DFT results

* Al₂Ni₉Zr (P4/mmm): r²SCAN ratio of absorption cross-section to particle volume for a small sphere suspended in water at wavelengths of 400 to 700 nm 14 μm²/μm³, ratio of absorption cross-section to particle volume for a small sphere suspended in water at wavelengths of 700 to 1350 nm 2.7 μm²/μm³
* GaZnCo₂ (I4/mmm): r²SCAN ratio of absorption cross-section to particle volume for a small sphere suspended in water at wavelengths of 400 to 700 nm 17 μm²/μm³, ratio of absorption cross-section to particle volume for a small sphere suspended in water at wavelengths of 700 to 1350 nm 5.4 μm²/μm³